{"formula": "BiCoO3", "sg": "#11", "xc": "r²SCAN+U", "enthalpy of formation [eV/atom]": -1.29}
{"formula": "BaEuF4", "sg": "#166", "xc": "r2SCAN", "enthalpy of formation [eV/atom]": -4.12}
{"formula": "AlF5Zn", "sg": "#63", "xc": "r2SCAN", "enthalpy of formation [eV/atom]": -3.28}
{"formula": "K4O4Si", "sg": "#137", "xc": "r2SCAN", "enthalpy of formation [eV/atom]": -2.19}